When Ir1 Mg1 Rh1 Ta1 (F-43m, cubic) is calculated with r2SCAN, the ⟨q_Bader⟩(Mg) is 1.61 e, the ⟨q_Bader⟩(Ta) is 1.50 e, the ⟨q_Bader⟩(Rh) is -1.18 e and the ⟨q_Bader⟩(Ir) is -1.93 e.
We ran r2SCAN+rVV10 on Ag1 F11 Pd2 (Ibam, orthorhombic) and found that its ⟨q_Bader⟩(Ag) is 1.41 e, its ⟨q_Bader⟩(Pd) is 1.96 e and its ⟨q_Bader⟩(F) is -0.48 e.
When Ag1 As1 Ce1 O1 (P4/nmm, tetragonal) is calculated with r2SCAN, the ⟨q_Bader⟩(Ce) is 2.05 e, the ⟨q_Bader⟩(Ag) is 0.07 e, the ⟨q_Bader⟩(As) is -0.86 e and the ⟨q_Bader⟩(O) is -1.26 e.
When ScRu6As4 (P-6m2) is calculated with r2SCAN, the ⟨q_Bader⟩(Sc) is 1.67 e, the ⟨q_Bader⟩(Ru) is -0.13 e and the ⟨q_Bader⟩(As) is -0.23 e.
When Al4 Co1 Ge2 Sc2 (I4/mmm, tetragonal) is calculated with r2SCAN, the ⟨q_Bader⟩(Sc) is 1.48 e, the ⟨q_Bader⟩(Co) is -4.75 e, the ⟨q_Bader⟩(Al) is 1.53 e and the ⟨q_Bader⟩(Ge) is -2.17 e.
When Mo1 P1 Zr1 (Pnma, orthorhombic) is calculated with r2SCAN, the ⟨q_Bader⟩(Zr) is 1.45 e, the ⟨q_Bader⟩(Mo) is 0.10 e and the ⟨q_Bader⟩(P) is -1.55 e.
When Cd1 H4 N12 P6 (Cmce, orthorhombic) is calculated with r2SCAN, the ⟨q_Bader⟩(Cd) is 1.34 e, the ⟨q_Bader⟩(P) is 3.66 e, the ⟨q_Bader⟩(N) is -2.10 e and the ⟨q_Bader⟩(H) is 0.46 e.
When Au2 Cu1 Li1 (P4/mmm, tetragonal) is calculated with r2SCAN, the ⟨q_Bader⟩(Li) is 0.87 e, the ⟨q_Bader⟩(Cu) is 0.28 e and the ⟨q_Bader⟩(Au) is -0.57 e.